Calculated properties

Q: What does r²SCAN give for an In atom (bonded to 6 O; 3.80 Å from the defect) at an O vacancy (charge 0; the missing O was bonded to 1 In, 2 Ga and 1 Zn; nearest metals In at 1.2 Å, Ga at 1.7 Å, Ga at 2.3 Å, Zn at 2.6 Å and In at 3.6 Å) in InGaZnO4 quenched into the amorphous state at 270 K ps⁻¹ (remark: such values missed their lab check, which had only other elements; a learned potential made the glass)?
A: The C_Q (e²qQ/h) of ¹¹⁵In is -193 MHz and the ηQ is 0.52.